{"compound": "the intermediate in the aqueous cleavage of the Si-Br bond of Si(SiH3)3-Br (a cluster model of silicon after a halogen's etch) by acid hydrolysis with H3O⁺", "system": "6 further explicit waters, etchant at 1 mol/L, associative path; at this point: adduct", "method": "B3LYP-D4/C-PCM", "r(Si–Br_leaving) [angstrom]": 2.855, "Si–O distance to the incoming group [angstrom]": 1.851, "∠(new bond, bond to LG) [degrees]": 178}
{"compound": "TS of the protolysis SiBr2(OH)2(g) + H2O(g) → SiBr(OH)3(g) + HBr(g)", "system": "reaction path with spin multiplicity 1", "method": "ωB97X-D3(BJ)", "length of the breaking Si–Br bond [angstrom]": 2.77, "Mayer bond order of the scissile silicon–bromine bond": 0.47, "length of the breaking H–O bond [angstrom]": 1.05, "Mayer bond order of the scissile hydrogen–oxygen bond": 0.70, "incipient Si–O bond distance [angstrom]": 1.79, "Mayer bond order of the incipient Si···O bond": 0.82}